Simulation summary

B2 InRh; r²SCAN; reflection dip wavelength λ_dip: 480 nm; R at the reflectance dip: 41 %
PdAgTe (#129); r²SCAN; reflection dip wavelength λ_dip: 700 nm; R at the reflectance dip: 9 %
ScZr2Ni3 (P4/mmm); r²SCAN; reflection dip wavelength λ_dip: 480 nm; R at the reflectance dip: 40 %
InCu (#63); r²SCAN; reflection dip wavelength λ_dip: 620 nm; R at the reflectance dip: 69 %
TiCuP (Pnma); r²SCAN; reflection dip wavelength λ_dip: 480 nm; R at the reflectance dip: 43 %
AgPtRu (#129); r²SCAN; reflection dip wavelength λ_dip: 420 nm; R at the reflectance dip: 66 %
Al3Co2La3 (#12); r²SCAN; reflection dip wavelength λ_dip: 510 nm; R at the reflectance dip: 51 %
SrTiNbIr2 (I-4m2); r²SCAN; reflection dip wavelength λ_dip: 570 nm; R at the reflectance dip: 42 %
HfTi2P (Cmcm); r²SCAN; reflection dip wavelength λ_dip: 520 nm; R at the reflectance dip: 45 %
AlZnZr4 (#97); r²SCAN; reflection dip wavelength λ_dip: 650 nm; R at the reflectance dip: 58 %
Cu2ScY (#123); r²SCAN; reflection dip wavelength λ_dip: 410 nm; R at the reflectance dip: 32 %
Ni4Ca2Ge3Sb (#115); r²SCAN; reflection dip wavelength λ_dip: 430 nm; R at the reflectance dip: 34 %
Al8Mg3La (#156); r²SCAN; reflection dip wavelength λ_dip: 630 nm; R at the reflectance dip: 74 %
Sn5Ag2Ca5 (#12); r²SCAN; reflection dip wavelength λ_dip: 720 nm; R at the reflectance dip: 39 %
AlLaSi2 (#164); r²SCAN; reflection dip wavelength λ_dip: 540 nm; R at the reflectance dip: 43 %
Al3Ga8Sr3 (#71); r²SCAN; reflection dip wavelength λ_dip: 740 nm; R at the reflectance dip: 60 %